Crystal; Symmetry; Theory; Result
MnNi4Ga3; P4/mmm; r²SCAN; net spin moment 0.00 Bohr magnetons per atom
Cu5Si (pentacopper silicide); P-62m; r2SCAN+rVV10; ΔEf -0.06 eV/atom
Ni7Pt3; Pmm2; r²SCAN; net spin moment 0.66 Bohr magnetons per atom
PbY2Te4; P2/m; r2SCAN+rVV10; ΔEf -1.31 eV/atom